When Mg3Ag2Al4 [C2/m] is calculated with DFT (r2SCAN), the Ag 4d orbital occupancy per atom is 9.8, the mean energy of the filled silver 4d states measured from the Fermi level is -5.69 eV, the Al 3p orbital occupancy per atom is 2.6 and the mean energy of the filled aluminum 3p states measured from the Fermi level is -3.31 eV.
We ran DFT (r2SCAN) on TlHP2O7 [P21/c] and found that its nearest-neighbour H–O distance is 0.98 Å, its nearest-neighbour P–O distance is 1.50 Å and its nearest-neighbour Tl–O distance is 2.19 Å.